scalar-relativistic r²SCAN gives the isolated neutral Ar–Tl diatomic system (lowest electronic state found, head-on collision, by centre-of-mass energy) (remark: not checked against measurements; lacks spin-orbit coupling, which matters here) a distance of closest approach (at 1 eV) of 2.425 Å, a distance of closest approach (at 3 eV) of 2.122 Å, a distance of closest approach (at 10 eV) of 1.776 Å, a distance of closest approach (at 30 eV) of 1.464 Å and a distance of closest approach (at 100 eV) of 1.138 Å.
scalar-relativistic PBE0 predicts that an isolated pair of neutral Sc and Ni atoms (lowest electronic state found, head-on collision, by centre-of-mass energy) (remark: not checked against measurements) has a distance of closest approach (at 1 eV) of 1.550 Å, a distance of closest approach (at 3 eV) of 1.463 Å, a distance of closest approach (at 10 eV) of 1.310 Å, a distance of closest approach (at 30 eV) of 1.128 Å, a distance of closest approach (at 100 eV) of 0.900 Å and a distance of closest approach (at 300 eV) of 0.697 Å.
scalar-relativistic PBE0 gives the isolated neutral Cr–Zr diatomic system (lowest electronic state found, head-on collision, by centre-of-mass energy) (remark: not checked against measurements) a distance of closest approach (at 1000 eV) of 0.581 Å and a distance of closest approach (at 3000 eV) of 0.4015 Å.
scalar-relativistic ωB97M-V gives the isolated neutral Cl–Os diatomic system (lowest electronic state found, head-on collision, by centre-of-mass energy) (remark: not checked against measurements; lacks spin-orbit coupling, which matters here) a distance of closest approach (at 1 eV) of 1.702 Å, a distance of closest approach (at 3 eV) of 1.641 Å, a distance of closest approach (at 10 eV) of 1.502 Å, a distance of closest approach (at 30 eV) of 1.306 Å and a distance of closest approach (at 100 eV) of 1.057 Å.
scalar-relativistic ωB97M-V predicts that the isolated neutral Zn–Au diatomic system (lowest electronic state found, head-on collision, by centre-of-mass energy) (remark: not checked against measurements) has a distance of closest approach (at 1000 eV) of 0.667 Å and a distance of closest approach (at 3000 eV) of 0.4925 Å.
scalar-relativistic PBE0 gives the isolated neutral Al–Rh diatomic system (lowest electronic state found, head-on collision, by centre-of-mass energy) (remark: not checked against measurements) a distance of closest approach (at 1000 eV) of 0.517 Å and a distance of closest approach (at 3000 eV) of 0.3479 Å.
scalar-relativistic MP2 predicts that the isolated neutral Ne–Se diatomic system (lowest electronic state found, head-on collision, by centre-of-mass energy) (remark: not checked against measurements) has a distance of closest approach (at 1 eV) of 2.151 Å, a distance of closest approach (at 3 eV) of 1.762 Å, a distance of closest approach (at 10 eV) of 1.372 Å, a distance of closest approach (at 30 eV) of 1.114 Å, a distance of closest approach (at 100 eV) of 0.869 Å and a distance of closest approach (at 300 eV) of 0.660 Å.
scalar-relativistic ωB97M-V predicts that the isolated neutral Sc–Mn diatomic system (lowest electronic state found, head-on collision, by centre-of-mass energy) (remark: not checked against measurements) has a distance of closest approach (at 3000 eV) of 0.3339 Å.